Simulation summary

interstitial C near the SiO2/4H-SiC interfaces on both polar faces, interface 2 between 4H-SiC (C face, (000-1)) and amorphous SiO2, 2.2 Å into the SiO2, bonded to 2 O + 1 Si at charge +2, to 1 O + 2 Si at charge -2 by hybrid DFT (HSE06) (remark: one site in one model; includes a wider rearrangement of the stack; this method missed its lab check) -> transition level above valence band of 4H-SiC (+2/0) 0.73 eV, transition level below conduction band of 4H-SiC (+2/0) 2.41 eV, transition level above valence band of amorphous SiO2 (+2/0) 3.00 eV, transition level below conduction band of amorphous SiO2 (+2/0) 4.48 eV, transition level above valence band of 4H-SiC (0/-1) 3.04 eV, transition level below conduction band of 4H-SiC (0/-1) 0.09 eV